Calculated properties

Compound, Symmetry, System, Functional, Remark, Result
Ta4NbGa3 intermetallic, I4/mmm, -, PBEsol, -, density of states N(E) averaged over approximately EF ± 0.2 eV 0.482 states/eV per atom
ScFe2Ga4 intermetallic, I4/mmm, under 4 GPa, PBEsol, -, density of states N(E) averaged over approximately EF ± 0.2 eV 0.602 states/eV per atom; degree of spin polarisation around EF -6.37 %; max. atomic spin moment ms 1.678 μB; magnetocrystalline anisotropy per atom (positive favours an easy axis over an easy plane) -0.092 meV atom⁻¹; magnetocrystalline anisotropy constant K (K > 0 for an easy axis) -1.080 MJ/m³; orbital contribution to the magnetic moment of the most magnetic element 0.040 μB
HfAl2Ga6 intermetallic, P6/mmm, -, r2SCAN, "doubtful: the k-mesh, or the interpolation on it, may be too coarse", density of states N(E) averaged over approximately EF ± 0.2 eV 0.386 states/eV per atom
barium strontium mercury antimonide BaSrHg2Sb2, P-3m1, -, LDA, -, density of states N(E) averaged over approximately EF ± 0.2 eV 0.371 states/eV per atom
MoReSe4, -, sheet, rev-vdW-DF2, -, density of states N(E) averaged over approximately EF ± 0.2 eV 0.444 states/eV per atom
NbWAu8, P4/m, -, PBEsol, -, density of states N(E) averaged over approximately EF ± 0.2 eV 0.987 states/eV per atom
Sc5Ag4Si, P4/mmm, -, r²SCAN+SOC, "doubtful: the average over energy may be far from the value at the Fermi level itself, and can even change the other way", density of states N(E) averaged over approximately EF ± 0.2 eV 0.761 states/eV per atom
Ag5Li3 intermetallic, P4/mmm, -, optB88-vdW, -, density of states N(E) averaged over approximately EF ± 0.2 eV 0.353 states/eV per atom